Simulation summary

According to r2SCAN meta-GGA, a Ga atom (bonded to 4 O; 3.95 Å from the defect) at an O vacancy (charge 0; the missing O was bonded to 3 Ga; nearest metals Ga at 1.5 Å, Ga at 1.5 Å, Ga at 2.0 Å, Ga at 3.2 Å and Zn at 3.3 Å) in amorphous gallium-zinc oxide (5:1 Ga:Zn) (remark: not checked against measurements; a learned potential made the glass; with the core hole its sign may differ) has an initial-state Ga 1s core-level shift (CLS) from the mean Ga binding energy in the defect-free film of -0.09 eV and a ΔEB(Ga 1s, initial state) with respect to the same site in the defect-free cell of 0.06 eV.

According to optB86b-vdW, an antiparallel bilayer of SnS2 on HfS2 sliding from AbC AcB to AbC BaC stacking (sites lettered from the bottom, anions in capitals, strained to a common lattice) (remark: not checked against measurements) has a theoretical interlayer shear strength, sliding out of AbC AcB stacking of 371 MPa.

At the DFT (PBEsol) level, the band of the wag of NH2 bonded to Al (mixed with the rock of NH2 bonded to Al; the higher in wavenumber of 2 such; one mode per cell) at the reacting site after the step N-H* + HfCl4 → N-HfCl3* + HCl on AlN(10-10) fully covered with Al–NH2 and N–H groups (one adsorbate per top-layer Al or N) (0.9 nm² cell) (remark: not checked against measurements; the product may have lower forms) shows an IR band intensity per simulation cell (electric field along the surface normal) of 2.4 km/mol.

According to PBEsol ΔSCF on r2SCAN+rVV10 geometries, a Sn atom (in C6H18N3Sn; bonded to 3 N, and to O of the surface) of the adsorbed product of the step O-H* + Sn(NMe2)4 → O-Sn(NMe2)3* + HNMe2 on amorphous SiO2 with a surface OH density of 4.1 nm⁻² (coverage 0.69 per nm²) (remark: not checked against measurements; one small patch, and a learned potential made the glass; the surface is metastable, as it has a lower form; the product may have lower forms) has a ΔBE of Sn 3d5/2 vs. 4-fold N-coordinated Sn in gas-phase Sn(N(CH3)2)4 of 1.08 eV.